- Mo₂PtNi (Pmm2, #25): PET-OMat-S (machine-learned potential) lowest optical phonon at the zone centre (negative if imaginary) 100.8 cm⁻¹
- CoAl (P213): SevenNet-l3i5 (machine-learned potential) lowest optical phonon at the zone centre (negative if imaginary) 154.3 cm⁻¹
- Sr₂YFeO₆ (Fm3̄m, #225): r²SCAN (remark: not the ground state) energy of formation -2.73 eV per atom
- HfPt₆Si₄ (P6̄m2, #187): PET-OMat-S (machine-learned potential) volume 15.6 Å³ per atom